Calculated properties

Au3Cu (Pm-3m)
functional: r²SCAN+SOC
density of states within about 0.4 eV of the Fermi energy: 0.265 states/eV per atom

Sc₂SiS (Cmcm, No. 63), arsenic-for-silicon substitution (AsSi), 1-in-8 replacement
functional: DFT (r2SCAN)
density of states within about 0.4 eV of the Fermi energy: 0.473 states/eV per atom

ScCu₉In₂ (C2/m, No. 12)
functional: hybrid DFT (HSE06)
density of states within about 0.4 eV of the Fermi energy: 0.393 states/eV per atom

ScZnGa₅ (P4/mmm, No. 123), neutral native gallium interstitial (Gaᵢ), 28-atom supercell
functional: DFT (LDA)
density of states within about 0.4 eV of the Fermi energy: 0.370 states/eV per atom

Sr2Pt4NiSi3 (P-4m2)
functional: DFT (PBEsol)
density of states within about 0.4 eV of the Fermi energy: 0.683 states/eV per atom

Cu4Ge2SeSTe4 (Cm)
functional: hybrid DFT (HSE06)
density of states within about 0.4 eV of the Fermi energy: 0.190 states/eV per atom

Ag₆ZrSnSe₈ (Amm2, No. 38)
functional: DFT (r2SCAN)
density of states within about 0.4 eV of the Fermi energy: 0.600 states/eV per atom
mixing energy relative to Ag₃SnSe₄ and Ag₃ZrSe₄ in the I-42m structure: 4.382 meV per atom

AuInSb (F-43m, No. 216)
functional: DFT (PBEsol)
density of states within about 0.4 eV of the Fermi energy: 0.518 states/eV per atom